{"formula": "the reaction H2* → 2 H* on Ir(211) precovered with 1.8 CH2CHCH2 per nm²", "case": "1.09 nm² cell", "xc": "optB88-vdW//rev-vdW-DF2", "remark": "not checked against measurements; it may split as it lands", "reaction energy relative to isolated adsorbed species, without coadsorbate interactions [eV]": -1.30}
{"formula": "the reaction SiH3N(CH3)2* → SiH2N(CH3)2* + H* on Ni/Si-terminated NiSi(111) precovered with 7.8 Ni per nm²", "case": "1.16 nm² cell", "xc": "harmonic transition-state theory on RPBE//rev-vdW-DF2", "remark": "may be too fast, as any rise to the separated fragments isn't counted", "log₁₀ of the surface reaction probability per collision from the gas phase at 300 °C": 0.0}
{"formula": "amorphous In-Ga-Zn oxide (In:Ga:Zn = 5:1:6)", "case": "O atom (bonded to 4 In and 1 Zn; to 3 In and 1 Zn without the defect; 2.56 Å from the defect) at an O vacancy holding one H (charge +1; as H on metal; the missing O was bonded to 2 In and 2 Zn; nearest metals In at 1.8 Å, In at 2.1 Å, Zn at 2.4 Å, Zn at 2.7 Å and Zn at 2.9 Å)", "xc": "r²SCAN", "remark": "such values missed their lab check; a learned potential made the glass; includes a lasting rearrangement of the glass", "¹⁷O NMR quadrupolar coupling parameter C_Q [MHz]": 1.36, "quadrupole asymmetry parameter η": 0.77}
{"formula": "amorphous InZnO_x (In/Zn = 1/1)", "case": "In atom (bonded to 5 O; 3.43 Å from the defect) at interstitial H (charge +1; as a hydroxyl; nearest metals Zn at 2.5 Å, Zn at 2.5 Å, In at 2.7 Å, In at 3.0 Å and In at 3.0 Å)", "xc": "HSE06 on r²SCAN geometries", "remark": "such values missed their lab check, which had only other elements; a learned potential made the glass", "¹¹⁵In quadrupolar coupling constant C_Q [MHz]": -132}